Calculated properties

## cation-ordered wurtzite N4WZn3
first-order quasi-harmonic phonons in HSE06 (with r²SCAN's k-mesh correction) results
volume at 300 K with vibrations by HSE06: 12.40 Å³ per atom
share of the positive part of the expansion at 300 K that modes with a negative Grüneisen parameter cancel, by HSE06: 3 %

## Ba6Hf5O18Pt in R-3m, #166
DFT (r2SCAN) results
formation energy: -3.3 eV/atom

## Cu3O4Pd in Cmmm, #65
r²SCAN+U results
density: 6.67 g/cm³
energy above competing phases: 10 meV/atom

## As2Sc3Se in Immm, #71
phonons alone in r²SCAN, at 300 K results
mean free path of electrons at 300 K in r2SCAN, with any correction for spin-orbit coupling: 11.6 nm
phonon-limited resistivity at 300 K: 16.96 μΩ cm

## Ba2F34Mg11Sb2Tl2 in P-1, #2
DFT (r2SCAN) results
bulk modulus: 53 GPa

## Ag2AlGaTe4 in I-42m, #121, temperature: 300
Boltzmann equation in r²SCAN+rVV10 results
mean lattice thermal conductivity at 300 K by the Boltzmann equation in r2SCAN: 1.81 W/(m K)
lattice thermal conductivity in its worst direction at 300 K by the Boltzmann equation in r2SCAN: 1.19 W/(m K)
ratio of the best direction's lattice thermal conductivity to the worst's at 300 K by the Boltzmann equation in r2SCAN: 1.78
mean width of the phonons, as a share of their frequency, at 300 K by the Boltzmann equation in r2SCAN: 3.58 %
share of the lattice thermal conductivity that is tunnelling between modes at 300 K by the Boltzmann equation in r2SCAN: 5.80 %

## Cu2Si2Y in I4/mmm, #139, (103)-oriented surface
DFT (r2SCAN) results
surface energy: 1.4 J/m2

## HfZrO2S2 in P4mm
hybrid DFT (HSE06) results
computed least direct gap: 1.76 eV
density: 7.51 g/cm³
energy above competing phases: 38 meV/atom